When O9RhV3 (space group C2/c, no. 15) is calculated with r2SCAN + SOC (remark: The undoped crystal's own electrons and holes change the coefficient by 10 μV/K or more up to 10¹⁹ per cm³ at 900 K, and the second set's often at heavier doping and lower temperature too. Those values, of which some even have their sign reversed, hang on the gap, and on giving electrons and holes the same relaxation time. r2SCAN usually makes a gap too narrow. HSE06 gives these bands a gap of 2.19 eV), the intrinsic S(600 K) along the σ_max axis is -533 uV/K, the intrinsic S(900 K) along the σ_max axis is -417 uV/K, the undoped Seebeck coefficient along the second-best conducting direction at 600 K is -211 uV/K, the undoped Seebeck coefficient along the second-best conducting direction at 900 K is -160 uV/K, the zero-doping Seebeck coefficient at 600 K in the third most conductive principal direction is -654 uV/K and the zero-doping Seebeck coefficient at 900 K in the third most conductive principal direction is -489 uV/K.